Simulation summary

compound & symmetry & theory & net spin moment [μB per atom] \\
\hline
Bi$_2$O$_2$Se (bismuth oxyselenide) & #139 & HSEsol & 0.0 \\
ordered AgZn$_2$Ga$_{0.125}$Al$_{0.875}$O$_4$ & #121 & r²SCANh & 0.0 \\
NbAgRb$_2$Se$_4$ & #70 & r²SCAN+rVV10 & 0.0 \\
ThSnN & P4/nmm & r2SCAN & 0.0 \\
Sc4As3Se & R-3m & r2SCAN & 0.0 \\
Ni$_4$MgO$_6$ & #63 & r2SCAN & 0.0 \\
NbRhO$_4$ & #109 & r²SCAN+rVV10 & 0.0 \\
Sn$_3$Pb$_3$Mn$_{10}$ & #189 & r2SCAN & 2.5 \\
AlSc$_{15}$Mg$_8$O$_{32}$ & #166 & r²SCAN0 & 0.0 \\
Cu2CdGeTe4 & I-42m & r2SCAN & 0.0 \\
Cu$_8$PbSi$_3$S$_{12}$ & #1 & B3LYP & 0.0 \\
wurtzite BeO & P63mc & HSE06 & 0.0 \\